DFT results

| compound | space group | case | method | remark | result |
|---|---|---|---|---|---|
| B₂PAs | P3m1, trigonal | -2.4% biaxial strain in the (0001) plane | SCAN | - | ΔE vs. the undeformed cell 21.63 meV/atom; direction-averaged in-plane stress σip (positive for tension) -11.88 GPa |
| orthorhombic zinc silicon nitride | Pna2₁, orthorhombic | +1.5% shear strain between [001] and [100] | CHGNet 0.3.0 (machine-learned potential) | - | ΔE vs. the undeformed cell 0.499 meV/atom; τ 1.001 GPa |
| CaTiPb₂O₆ | P4mm, tetragonal | +0.75% biaxial strain in the (001) plane | PET-OMat-S (machine-learned potential) | doubtful: it relaxed to a cell whose proportions differ from the given one's by over 8% | ΔE vs. the undeformed cell 0.729 meV/atom; direction-averaged in-plane stress σip (positive for tension) 1.006 GPa |
| ordered Sn₀.₅Ge₀.₅Si₂N₄ | Pm, monoclinic | +1% uniaxial strain along [100], other dimensions held | PBEsol | - | ΔE vs. the undeformed cell 0.835 meV/atom; σ (uniaxial, tension positive) 2.548 GPa |